1. rhombohedral BaLa2Pt (space group #166), neutral missing lanthanum atom (v(La)), 28-atom supercell, referenced to the pure elements: MACE-MPA-0 (machine-learned potential) formation energy 1.96 eV
2. orthorhombic CuInS3Sr (space group #63), neutral antisite indium on the strontium sublattice (In(Sr)), 36-atom supercell, referenced to the pure elements: AM05 (remark: doubtful: it includes the strain energy of another functional's geometry) formation energy 3.95 eV
3. γ-AlTi, ruthenium substitutional on titanium (Ru(Ti)), site fraction 1/16: PBEsol density of states N(E) averaged over approximately E_F ± 0.4 eV 0.864 states/eV per atom
4. Ga2V3, (100)-oriented film, thickness ≈ 10 Å: LDA density of states N(E) averaged over approximately E_F ± 0.2 eV 0.942 states/eV per atom
5. rhombohedral ordered Cd0.8Zn0.2S0.8Te0.2 (space group #160), (11-20) slab, 8.3 Å thick film: HISS+SOC electron affinity 3.74 eV
6. tetragonal Al2Co2IrPtTi2 (space group #115), neutral antisite cobalt on the aluminum sublattice (Co(Al)), 32-atom supercell, referenced to the pure elements: MACE-MPA-0 (machine-learned potential) (remark: doubtful: it relaxed to a cell whose proportions differ from the given one's by over 8%) formation energy 1.79 eV
7. trigonal GeSiV (space group #153): SCAN (remark: doubtful: it includes the strain energy of another functional's geometry) energy of mixing ΔE_mix (reference states: VSi2 and VGe2, both in space group P6222) 32.94 meV/atom
8. NiAgCu2 (space group I4/mmm), (100) surface, 5.6 Å film: HSE06 calculated energy gap 0.00 eV